First-principles data

Crystal, System, Functional, Result
hexagonal ZrO, +1% biaxial strain in the (0001) plane, r2SCAN, "density of states within about 0.2 eV of the Fermi level 0.038 states/eV per atom; energy relative to the unstrained cell 2.859 meV/atom; mean in-plane stress, positive in tension 3.673 GPa"
B19 NbPt, -, rSCAN, density of states within about 0.2 eV of the Fermi level 0.808 states/eV per atom; mean Fermi velocity 4.391 10⁵ m/s